Computed values

Q: What does DFT-r2SCAN give for the 36 Ga atoms in amorphous Ga-Zn-O with Ga:Zn = 1:1 (defect-free, quenched sample 6) (remark: such values missed their lab check; a learned potential made the glass)?
A: The site-averaged absolute value of C_Q for ⁷¹Ga (all Ga sites) is 15.0 MHz, the magnitude of the ⁷¹Ga quadrupole coupling constant C_Q averaged over the 32 atoms with 4 O nearest neighbors is 15.2 MHz and the magnitude of the ⁷¹Ga quadrupole coupling constant C_Q averaged over the 4 atoms with 5 O nearest neighbors is 13.5 MHz.

Task: estimate the rev-vdW-DF2 result for AlH(CH2CHCH2) adsorbed on Al-terminated NiAl(100) (remark: some starts fell apart, so it may be short-lived).
Answer: adsorbate net charge from Bader charge analysis -1.99 e, work function change upon adsorption at one adsorbate per 1.0 nm² -0.14 eV and highest harmonic wavenumber of the adsorbate 2937 cm^-1